Simulation summary

With PET-MAD-S 1.6 (machine-learned potential), we obtain for Au2In3Sb (P-4m2) a heat of formation of -0.2 eV/atom. Calculations on VP2S6 (R3) with LDA (remark: doubtful: it includes the strain energy of another functional's geometry) yield a heat of formation of -0.5 eV/atom. Calculations on Li6AsSb (P-6m2) with r2SCAN yield a heat of formation of -0.8 eV/atom. With r2SCAN+rVV10, we obtain for Ca2Ir2Ni (Immm) (remark: doubtful: it includes the strain energy of another functional's geometry) a heat of formation of -0.4 eV/atom.